First-principles data

- In₂GaAl₄PAs₆ (Cm, #8): r2SCAN meta-GGA (remark: doubtful: it includes the strain energy of another functional's geometry) energy of mixing from Ga3Al4PAs6 and In3Al4PAs6 in the Cm structure -0.001 meV/atom